{"compound": "TiNiAs", "space_group": "F-43m, No. 216", "method": "r2SCAN", "volume per atom [Å3/atom]": 14.9}
{"compound": "sodium cobalt oxide", "space_group": "Pna21, No. 33", "method": "r²SCAN+U", "maximum local magnetic moment [μB]": 2.74, "μ_0M_s [T]": 0.00, "E(lowest non-FM order) − E(FM) [meV per magnetic atom]": -180}
{"compound": "CsPaTe3", "space_group": "Pm-3m, No. 221", "method": "r²SCAN+rVV10", "net magnetization [μB per atom]": 0.00}
{"compound": "LaNi3Cu2", "space_group": "P6/mmm, No. 191", "method": "r2SCAN", "ρ_calc [g cm⁻³]": 8.47, "E_hull (compound itself excluded from the hull) [meV atom⁻¹]": 1, "cohesive energy Ec [eV atom⁻¹]": 4.50, "electronic DOS g(EF) [per eV per atom]": 0.57}
{"compound": "KCrF5", "space_group": "C2/c", "method": "r²SCAN+U", "net magnetization [μB per atom]": 0.00}
{"compound": "Li2NbH7", "space_group": "Amm2, No. 38", "method": "r2SCAN", "volume per atom [Å3/atom]": 9.2}
{"compound": "ThIrPdPt", "space_group": "Pmmm, No. 47", "method": "r2SCAN", "calculated E_gap [eV]": 0.00}
{"compound": "KMn2AsS", "space_group": "Cmcm, No. 63", "method": "HSE06", "calculated E_gap [eV]": 2.21}
{"compound": "SrHf(BO3)2", "space_group": "R-3", "method": "r2SCAN", "net magnetization [μB per atom]": 0.00}
{"compound": "Gd3AgGa5", "space_group": "R32, No. 155", "method": "r2SCAN", "formation energy per atom [eV atom⁻¹]": -0.65}
{"compound": "OsAsSe", "space_group": "P213, No. 198", "method": "PBE", "net magnetization [μB per atom]": 0.08}
{"compound": "CsCrMo2O8", "space_group": "P-3m1, No. 164", "method": "r2SCAN", "formation energy per atom [eV atom⁻¹]": -2.27}
{"compound": "Hf3Ti2N4Cl2", "space_group": "P-3m1, No. 164", "method": "PBE", "formation energy per atom [eV atom⁻¹]": -1.64}
{"compound": "Li6MgF8", "space_group": "Fm-3m", "method": "r2SCAN", "ρ_calc [g cm⁻³]": 2.70, "E_hull (compound itself excluded from the hull) [meV atom⁻¹]": 42, "cohesive energy Ec [eV atom⁻¹]": 4.48}
{"compound": "KV4O5", "space_group": "P1, No. 1", "method": "r²SCAN+U", "ρ_calc [g cm⁻³]": 4.86, "E_hull (compound itself excluded from the hull) [meV atom⁻¹]": 32}
{"compound": "potassium diiodoaurate", "space_group": "Pnma, No. 62", "method": "r²SCAN+rVV10", "calculated E_gap [eV]": 3.08}